DFT (r2SCAN) run on HfZr2TiO8 (space group I-4, No. 82), neutral v_Zr (4-fold site), supercell size: 24 atoms, reference: pure elements finished: E_f = 17.33 eV
hybrid DFT (HSE06) run on (100) GaAl4As5 surface (space group I-4, No. 82), 4.5 Å slab (remark: doubtful: the step to a band edge, which was taken from another method's bands, may not hold here) finished: E_vac − E_VBM = 5.01 eV